r²SCAN+rVV10//rev-vdW-DF2 run on the reaction Ir(EtCp)(CO)2* + H* → Ir(CO)2* + EtCpH* on Ir(111), EtCpH: 1-ethylcyclopentadiene (remark: the same calculation in rev-vdW-DF2 missed its lab check; the saddle is only one stage's, and another may be higher; DFT didn't follow the whole path) finished: activation barrier from the separately adsorbed reactants = 1.54 eV
rev-vdW-DF2 run on surface step CH3OH* + Br* → CH3O* + HBr* on an Mo(110) slab carrying 5.3 preadsorbed Br atoms per nm², 1.12 nm² surface supercell (remark: this method missed its lab check on clean surfaces' barriers; the layer rearranges into a higher form than its reference, and a lower one may exist) finished: activation barrier from the separately adsorbed reactants = 1.33 eV, reverse activation barrier from the separately adsorbed products = 0.58 eV